cubic stannic oxide (Fd-3m, cubic), [110], [001] shear strain component = +1.5%
functional: PET-OMat-S (machine-learned potential)
energy relative to the unstrained cell: 0.741 meV/atom
shear stress: 1.013 GPa

hexagonal GaNbZrC (P-6m2, hexagonal)
functional: PBEsol
energy of formation: -0.72 eV/atom

K4Cu2AsSb (Amm2), -1% uniaxial strain along [100]
functional: HSE06
computed band gap: 1.75 eV

hexagonal Lu3O (P6322, hexagonal)
functional: r2SCAN
bulk modulus: 78 GPa

rhombohedral PbSi6C3Ge4 (R3m, rhombohedral)
functional: GFN1-xTB (tight binding)
density of states within about 0.4 eV of the Fermi level: 0.092 states/eV per atom

Ti2CrIr2CuGa2 (P-4m2), +0.5% uniaxial strain along [100]
functional: PBEsol
density of states within about 0.2 eV of the Fermi level: 0.531 states/eV per atom
spin polarisation near the Fermi level: -43.52 %
largest spin moment on one atom: 1.310 μB
energy relative to the unstrained cell: 0.169 meV/atom
uniaxial stress, positive in tension: 1.048 GPa

rhombohedral MoBaCl6 (R-3, rhombohedral)
functional: EV93
computed band gap: 0.00 eV

orthorhombic ReVMo2S8 (Imm2, orthorhombic), biaxial ε∥ = -2.4%, (010) plane
functional: r2SCAN+D3(BJ)
hole mass (harmonic mean over directions): 1.008 m_e
energy relative to the unstrained cell: 19.29 meV/atom
mean in-plane stress, positive in tension: -7.523 GPa